First-principles data

With r2SCAN+rVV10, we obtain for Na2ThSnTe4 (P2/m) a calculated smallest direct gap of 1.11 eV and a calculated Eg (with SOC) of 0.93 eV. Calculations on AgCuHgSnS4 (I-4) with HSE06 yield a calculated smallest direct gap of 0.74 eV, a calculated Eg (with SOC) of 0.72 eV and a calculated minimum direct band gap with spin-orbit coupling of 0.72 eV. Calculations on Sr2MgRhO6 (I4/m) with HSE06 yield a calculated smallest direct gap of 1.01 eV. Calculations on ZnPuF6·3H2O (P-1) with r2SCAN+U yield a calculated smallest direct gap of 2.51 eV and a calculated Eg (with SOC) of 2.48 eV. Calculations on K2ThNpO6 (Fm-3m) with HSE06 yield a calculated smallest direct gap of 3.90 eV. With HSE06, we obtain for SrZrTeO6 (P312) a calculated smallest direct gap of 4.62 eV, a calculated Eg (with SOC) of 4.55 eV and a calculated minimum direct band gap with spin-orbit coupling of 4.62 eV. With HSE06, we obtain for CsYScI6 (C2) a calculated smallest direct gap of 1.60 eV and a calculated Eg (with SOC) of 1.57 eV. With HSE06, we obtain for Na6MoAs4 (P63mc) a calculated smallest direct gap of 1.36 eV and a calculated Eg (with SOC) of 1.29 eV. With HSE06, we obtain for NaBa2NpO6 (Fm-3m) a calculated smallest direct gap of 3.15 eV, a calculated Eg (with SOC) of 2.77 eV and a calculated minimum direct band gap with spin-orbit coupling of 2.77 eV. Calculations on Co4B6O13 (I-43m) with HSE06 yield a calculated smallest direct gap of 4.83 eV. With HSE06, we obtain for InGa2As3 (Cc) a calculated smallest direct gap of 1.01 eV and a calculated Eg (with SOC) of 0.91 eV. Calculations on Na5Er4Si4O16F (I-4) with HSE06 (remark: 4f levels left out) yield a calculated smallest direct gap of 6.79 eV. With HSE06, we obtain for LiCr2TaO6 (R3) a calculated smallest direct gap of 4.44 eV and a calculated Eg (with SOC) of 4.35 eV. With HSE06, we obtain for KRuF6 (R-3m) a calculated smallest direct gap of 3.91 eV. With HSE06, we obtain for Cs2Rb3TlBr6 (C2/m) a calculated smallest direct gap of 4.83 eV, a calculated Eg (with SOC) of 4.49 eV and a calculated minimum direct band gap with spin-orbit coupling of 4.50 eV. With HSE06, we obtain for Cs2UNp2Te6 (C2/m) a calculated smallest direct gap of 1.51 eV. Calculations on TlMnPuS3 (P21/m) with HSE06 yield a calculated smallest direct gap of 2.39 eV. Calculations on K4Ni3O6 (P1) with HSE06 yield a calculated smallest direct gap of 2.15 eV. With HSE06, we obtain for Ca2ScOsO6 (P21/c) a calculated smallest direct gap of 2.38 eV. Calculations on KAg2PSe4 (I-42m) with HSE06 yield a calculated smallest direct gap of 1.61 eV and a calculated Eg (with SOC) of 1.22 eV. Calculations on MnSnF4 (C2/c) with r2SCAN+U yield a calculated smallest direct gap of 3.22 eV and a calculated Eg (with SOC) of 3.19 eV. Calculations on Sr2GeSb2 (P21/c) with HSE06 yield a calculated smallest direct gap of 1.13 eV, a calculated Eg (with SOC) of 0.61 eV and a calculated minimum direct band gap with spin-orbit coupling of 1.05 eV. With HSE06, we obtain for Sc3RhO6 (R-3) a calculated smallest direct gap of 3.85 eV and a calculated Eg (with SOC) of 3.84 eV. With HSE06, we obtain for Cr2WF8 (P-1) a calculated smallest direct gap of 2.28 eV. Calculations on Na3Ca2PdO6 (C2/m) with HSE06 yield a calculated smallest direct gap of 0.53 eV. With r2SCAN+rVV10, we obtain for C24H20N2O10 (P1) a calculated smallest direct gap of 2.51 eV. With HSE06, we obtain for NbV3O10 (P-4m2) a calculated smallest direct gap of 2.61 eV and a calculated Eg (with SOC) of 2.61 eV. Calculations on SnSbF5 (Cc) with HSE06 yield a calculated smallest direct gap of 5.05 eV, a calculated Eg (with SOC) of 4.69 eV and a calculated minimum direct band gap with spin-orbit coupling of 5.00 eV. Calculations on CaMnSe2 (R-3m) with HSE06 yield a calculated smallest direct gap of 2.91 eV. With HSE06, we obtain for C8H5FO4 (P21/m) a calculated smallest direct gap of 4.31 eV and a calculated Eg (with SOC) of 4.10 eV. Calculations on C10H12Cl2N2Si (C2/c) with HSE06 yield a calculated smallest direct gap of 4.58 eV and a calculated Eg (with SOC) of 4.57 eV. Calculations on AgInGeSe4 (I-4) with GW (G0W0@r2SCAN) yield a calculated smallest direct gap of 2.01 eV, a renormalisation factor Z at the valence-band maximum of 0.76, a quasiparticle residue at the bottom of the conduction band of 0.79, a calculated Eg (with SOC) of 1.93 eV and a calculated minimum direct band gap with spin-orbit coupling of 1.93 eV. In the lab, AgInGeSe4 (tetragonal) shows a band gap of 1.58 eV.